Simulation summary

Cr(110)/YTaO4(010) (M′-fergusonite structure) interface by r2SCAN+rVV10 with HSE06 band edges → n-type barrier height 1.15 eV
Ni(100) on top of B6O(01-12) by r2SCAN+rVV10 with HSE06 band edges (remark: this method failed a lab check: a barrier's change between two metals on one substrate) → n-type barrier height 1.43 eV, p-type barrier height 1.37 eV
HfN(100) on top of Cu2CdSnTe4(001) by r2SCAN+rVV10 with HSE06 band edges (remark: this method failed a lab check: a barrier's change between two metals on one substrate) → n-type barrier height 0.37 eV, p-type barrier height 0.14 eV
a-Si0.8Ti0.2O1.71N0.19 on GaN by r2SCAN with hybrid band edges (remark: a learned potential made the glass; this method failed a lab check: barrier for electrons) → conduction band offset (Si0.8Ti0.2O1.71N0.19 relative to GaN) 2.518 eV
PtSn/4H-SiC(0001) interface by r2SCAN with HSE06 band edges (remark: this method failed its lab check) → n-type barrier height 1.87 eV, p-type barrier height 1.27 eV
PdSi/ZnSe(110) interface by r2SCAN with HSE06 band edges (remark: this method failed a lab check: a barrier's change between two contacts on one III–V crystal; this method failed a lab check: a barrier's change between two nitrides or other such compounds on Si or Ge) → n-type barrier height 0.88 eV, p-type barrier height 1.41 eV
CuAl(001) on top of KNbO3(010) by r2SCAN+rVV10 with HSE06 band edges (remark: this method failed a lab check: a barrier's change between two metals on one substrate) → n-type barrier height -0.11 eV, p-type barrier height 3.40 eV
K(110)/LaAlO3(10−10) (rhombohedral perovskite structure) interface by r2SCAN+rVV10 with HSE06 band edges → n-type barrier height 0.49 eV
interfacial O interstitial in C54-TiSi2(010) on Si(001), 1.35·10¹⁴ at./cm² by r2SCAN meta-GGA (remark: an idealized interface; this method failed its lab check) → electron Schottky barrier height 0.26 eV, hole barrier height 0.52 eV
ThN(111) on top of hexagonal GaN(0001)A by r2SCAN+rVV10 with HSE06 band edges (remark: this method failed a lab check: a barrier's change between two metals on one substrate) → n-type barrier height 1.68 eV, p-type barrier height 1.52 eV
ZrSi2 on Si(110), with segregated Er by r2SCAN with HSE06 band edges (remark: this method failed its lab check; 4f levels left out) → n-type barrier height 0.51 eV, p-type barrier height 0.61 eV
Pm-3m NdHg(110) on F-43m AlSb(110) by r2SCAN+rVV10 with HSE06 band edges (remark: this method failed a lab check: a barrier's change between two metals on one substrate; 4f levels left out) → n-type barrier height 0.73 eV, p-type barrier height 0.82 eV
amorphous CaO on Ge7Sn by r2SCAN with hybrid band edges (remark: a learned potential made the glass; this method failed its lab check) → conduction band offset (CaO relative to Ge7Sn) 2.473 eV, valence band offset (barrier for holes) 2.276 eV
Nb3In/AlGaN2(0001) interface by r2SCAN with HSE06 band edges (remark: this method failed its lab check) → n-type barrier height 1.19 eV, p-type barrier height 2.99 eV
Ni3P(110) on top of Cu2O(110) by r2SCAN+rVV10 with HSE06 band edges (remark: this method failed a lab check: a barrier's change between two metals on one substrate) → n-type barrier height 1.05 eV, p-type barrier height 0.90 eV
HgIn(10-14) on top of YInO3(11-20) by r2SCAN+rVV10 with HSE06 band edges (remark: this method failed a lab check: a barrier's change between two metals on one substrate) → n-type barrier height 0.33 eV, p-type barrier height 3.24 eV
amorphous Nb0.8Hf0.2O2.06N0.23 on GaN by r2SCAN with hybrid band edges (remark: a learned potential made the glass; this method failed a lab check: barrier for electrons) → conduction band offset (Nb0.8Hf0.2O2.06N0.23 relative to GaN) 0.46 eV
monolayer MoS2 on PdBi2 by r2SCAN+rVV10 with HSE06 band edges (remark: this method failed a lab check: a barrier's change between two contacts, against spectra) → n-type barrier height 0.235 eV, p-type barrier height 1.843 eV
LiTl(110) on top of CeO2(111) by r2SCAN+rVV10 with HSE06 band edges (remark: this method failed a lab check: a barrier's change between two metals on one substrate) → n-type barrier height 0.76 eV, p-type barrier height 2.72 eV
I4/m Zr5Te4(110) on P-3m1 MgCl2(0001) by r2SCAN+rVV10 with HSE06 band edges (remark: this method failed a lab check: a barrier's change between two metals on one substrate) → n-type barrier height 1.26 eV, p-type barrier height 5.74 eV
NbIr(110) on top of PtP2(100) by r2SCAN+rVV10 with HSE06 band edges (remark: this method failed a lab check: a barrier's change between two metals on one substrate) → n-type barrier height 1.00 eV, p-type barrier height 0.76 eV
TiSi/Si(001) interface, with interfacial B by r2SCAN with HSE06 band edges (remark: this method failed its lab check) → n-type barrier height 0.42 eV, p-type barrier height 0.70 eV
a-Ta0.6Dy0.4O2.1 on GaN by r2SCAN with hybrid band edges (remark: a learned potential made the glass; this method failed a lab check: barrier for electrons; 4f levels left out) → conduction band offset (Ta0.6Dy0.4O2.1 relative to GaN) 1.607 eV
amorphous Pr0.7Zr0.3O1N0.43 on GaN by r2SCAN with hybrid band edges (remark: a learned potential made the glass; this method failed a lab check: barrier for electrons; 4f levels left out) → conduction band offset (Pr0.7Zr0.3O1N0.43 relative to GaN) 0.883 eV